Calculated properties

When a (010)-oriented surface of NaAgN₂O₄ (space group Fdd2) (8.3 Å thin film) is calculated with r2SCAN, the E_vac − E_CBM is 4.15 eV.
When BaSrW2O8 (space group I-4) is calculated with HSE06 (remark: doubtful: it includes the strain energy of another functional's geometry), the alloy formation enthalpy from the I41/a parent compounds BaWO₄ and SrWO₄ is 9.338 meV/atom.
We ran HSEsol on Cu2ZrSSeTe (space group C2/m) and found that its calculated band gap E_g is 0.88 eV.
We ran r2SCAN on Ru replacing Ir (next to 2 Fe, 8 Ir and 2 Pt) in FeIr₆Pt (space group P4/mmm) (1 in every 24 substituted) (remark: doubtful) and found that its electronic density of states near the Fermi level (within about 0.4 eV) is 1.021 states/eV per atom, its spin polarization near the Fermi level is 14.11 %, its cell spin magnetic moment is 11.53 Bohr magnetons and its largest on-site spin moment is 3.215 Bohr magnetons.
We ran LDA on an isolated sheet of Hf₂ZrTiTe₈ (space group C2/m) (1L) and found that its work function Φ is 5.04 eV.
We ran r2SCAN on a (112̄0)-oriented surface of NbMoN (space group P3m1) (6.2 Å thin film) and found that its work function Φ is 3.59 eV.
We ran r2SCAN on a (010)-oriented surface of RbSr₂TaO₅ (space group Immm) (12.5 Å thin film) and found that its E_vac − E_VBM is 5.03 eV.
We ran r²SCAN-L on MgCdSSe (space group Cm) (remark: doubtful: it includes the strain energy of another functional's geometry) and found that its ΔH_f is -1.11 eV per atom.
We ran r2SCAN on a (110)-oriented surface of AgBiSF₂ (space group Cmcm) (11.0 Å thin film) and found that its E_vac − E_VBM is 6.12 eV.
When Pd₃Au₈ (space group C2/m) is calculated with mBEEF, the electronic density of states near the Fermi level (within about 0.4 eV) is 0.325 states/eV per atom.
We ran MACE-MPA-0 (machine-learned potential) on As substituting for S (site 1 of 6) in TaMoS3Te (space group Pm) (1 in 12) (remark: doubtful: it includes the strain energy of another functional's geometry) and found that its substitutional energy is 1.32 eV.
When NiPdAuZn (space group Pmmm) is calculated with SevenNet-l3i5 (machine-learned potential), the incompressibility is 148 GPa.
When the (100) surface of La6ZnIn (space group I4/mmm) (13.2 Å film) is calculated with PBEsol, the electronic density of states near the Fermi level (within about 0.2 eV) is 1.210 states/eV per atom.
When a neutral Ga-on-B antisite in Ga2BN3 (space group Imm2) (30-atom cell) is calculated with r2SCAN, the mean radial shift ⟨Δr⟩ of the defect's first neighbours (negative if inward) is 0.261 angstrom and the maximum host-atom displacement is 0.281 angstrom.
We ran r2SCAN on W2CoRuCu3Ni (space group C2/m) (remark: doubtful: the cell and its end members may not have kept one structure) and found that its alloy formation enthalpy from the Fmmm parent compounds W₂Ru₂Cu₃Ni and W₂Co₂Cu₃Ni is -13.54 meV/atom.
When Sb replacing Sn in La₄SnSe₃ (space group I4/mmm) (1 in every 4 substituted) is calculated with r2SCAN, the substitutional energy is -0.93 eV.